DFT results

## HfGe₃Si₂N₈ (space group Pm)
LDA results
calculated bandgap energy: 2.40 eV

## Zn₂HfGeO₆ (space group R3)
HSE06@PBE results
calculated bandgap energy: 4.63 eV

## ordered Ge₁.₅Si₁.₅N₄ (space group R3), ε_biax = +2.4% in the (101̄0) plane
HSE06@PBE results
calculated bandgap energy: 3.73 eV

## LaPt₃B (space group Pm3̄m), at 4 GPa
PBEsol results
calculated bandgap energy: 0.00 eV